DFT results

| compound | system | theory | remark | result |
|---|---|---|---|---|
| non-crystalline SiB3C16 (density 2.995 g/cm³) | - | r²SCAN+rVV10 | a learned potential made the glass | harmonic specific heat at 100 K 0.0853 J g⁻¹ K⁻¹; harmonic specific heat at 150 K 0.218 J g⁻¹ K⁻¹; harmonic specific heat at 200 K 0.384 J g⁻¹ K⁻¹; harmonic specific heat at 250 K 0.562 J g⁻¹ K⁻¹; harmonic specific heat at 300 K 0.735 J g⁻¹ K⁻¹; harmonic specific heat at 400 K 1.03 J g⁻¹ K⁻¹ |
| non-crystalline Si0.833C0.077N0.09:H (22 at.% H, density 2.010 g/cm³) | - | r²SCAN with HSE06's shift | a learned potential made the glass; this method failed a lab check: refractive index | index of refraction (n) for 633 nm light 3.533 |
| non-crystalline HZO (Zr:Hf = 62:38) | - | r²SCAN+rVV10 | a learned potential made the glass | density (d) 6.997 g/cc; elastic modulus 140.708 GPa; average cation coordination 6.498; bond length (mean) 2.120 angstrom; per-atom formation energy -3.681 eV per atom |
| hydrogenated amorphous silicon, with 10% H | substitutional B on the Si site (BSi), avg. over sites | r2SCAN meta-GGA | the same calculation in HSE06 failed its lab check in oxides; a learned potential made the glass | (0/-1) thermodynamic transition level above the valence band edge 0.28 eV |